At the r2SCAN meta-GGA level, S at the P position in Ni₅InP (P4/mmm) (site fraction 1/4) shows a substitutional energy of 0.93 eV. According to DFT (PBEsol), a neutral Ga-on-Sb antisite in GaBAsSb (Pmm2) (cell size N_atoms = 32) has a near-Fermi-level density of states (DOS, window half-width ≈ 0.4 eV) of 0.119 states/eV per atom. At the DFT-LDA level, Pb substituting for Sc in K3ScCl6 (R-3) (1 in 4) (remark: doubtful: it includes the strain energy of another functional's geometry) shows a substitutional energy of 6.30 eV. According to r2SCAN meta-GGA, the (100) surface plane of FePtNi₂ (I4/mmm) (thickness t = 3.6 Å) has a near-Fermi-level density of states (DOS, window half-width ≈ 0.2 eV) of 0.925 states/eV per atom, a near-EF spin polarization of -65.32 % and a largest on-site spin moment of 3.332 Bohr magnetons. At the HSE06 hybrid DFT level, O at the N position (site 1 of 2) in Ta₃CN₂ (P6̄m2) (site fraction 1/16) shows a near-Fermi-level density of states (DOS, window half-width ≈ 0.4 eV) of 0.254 states/eV per atom. According to HSE06 hybrid DFT, a neutral vacant Te site (site 5 of 6) in a sheet of BiIn₂SbTe₆ (pure-element reservoirs, 20-atom supercell) (remark: doubtful: it includes the strain energy of another functional's geometry) has an E_f of 1.01 eV. At the HSE06 hybrid DFT level, As at the N position (next to 3 Hf and 3 Sc) in Sc₅Hf₃N₈ (R3̄m) (site fraction 1/16) shows a substitutional energy of 5.11 eV. According to MACE-MPA-0 (machine-learned potential), Co₂CuAg₄Al (P4mm) has an incompressibility of 108 GPa. At the HSE06 hybrid DFT level, a two-dimensional crystal of ReOF₂ shows a valence band maximum below the vacuum level of 7.49 eV. At the N12 level, the (100) surface plane of Ni₄Cu₃Al (I4/mmm) (thickness t = 3.6 Å) shows a near-Fermi-level density of states (DOS, window half-width ≈ 0.2 eV) of 1.020 states/eV per atom. According to r2SCAN+D3(BJ), a two-dimensional crystal of PtPd₃Se₈ (C2/m) (1 monolayer) has an avg. NN distance rNN of 2.502 Å, a distance between the outermost atomic planes of 2.666 Å and a cell parameter a of 7.343 Å. At the r2SCAN meta-GGA level, the (010) surface plane of Ta₅Cr (Cmmm) (thickness t = 13.6 Å) shows an avg. NN distance rNN of 2.697 Å, a slab thickness d between the centres of the outermost atoms of 11.38 Å and a separation of the closest pair of atoms of 2.587 Å. At the DFT (PBEsol) level, the (001) surface plane of TaAuAl (P4/nmm) (thickness t = 8.7 Å) (remark: doubtful) shows a work function Φ of 4.62 eV. According to MACE-MPA-0 (machine-learned potential), Hf₂NiCu₃Al₂ (P3m1) has a C44 of 65.99 GPa, a ν_VRH of 0.291, a vL (polycrystal) of 5.092 km/s, a polycrystalline shear wave velocity of 2.766 km/s and a Debye characteristic temperature from elastic data of 371.7 K. At the SOGGA level, the (100) surface plane of CaRh₂Ge₂ (P4/nmm) (thickness t = 8.4 Å) (remark: doubtful: it includes the strain energy of another functional's geometry) shows a surface energy γ of 1.38 J/m². According to r2SCAN meta-GGA, MoWNi₆Ga₄ (I4/mmm) has a calculated band gap of 0.00 eV. At the HSE06 hybrid DFT level, the (10-10) surface of Pd5Zn (P-62m) (4.1 Å film) shows a calculated band gap of 0.00 eV. According to HSE06 hybrid DFT, TaNi3Al2 (P4/mmm) has a near-Fermi-level density of states (DOS, window half-width ≈ 0.4 eV) of 0.482 states/eV per atom. At the PET-OMat-S (machine-learned potential) level, Bi at the Zr position (site 3 of 3) in Hf₃Zr₅N₈ (R3̄m) (site fraction 1/10) shows a substitutional energy of 6.94 eV. At the DFT-LDA level, the (112̄0) surface plane of B₅PAs₃Sb (R3m) (thickness t = 6.8 Å) shows a valence band maximum below the vacuum level of 5.37 eV. According to r2SCAN meta-GGA, a neutral native Te interstitial in LaAuSTe (Pbcm) (cell size N_atoms = 32) has a maximum atomic displacement in the host lattice of 2.590 Å. According to r2SCAN meta-GGA, Hf3Ti2W3C4 (P3m1) has a near-Fermi-level density of states (DOS, window half-width ≈ 0.4 eV) of 0.720 states/eV per atom. At the r2SCAN meta-GGA level, Ti₃Ni₂Au₃ (P6̄2m) shows a cell parameter a of 6.778 Å and a unit cell dimension c of 3.053 Å. At the DFT (PBEsol) level, the (101) surface plane of Hg₂SiTe₄ (I4̄2m) (thickness t = 11.1 Å) shows a calculated smallest valence-to-conduction band gap at the same k-point of 1.276 eV.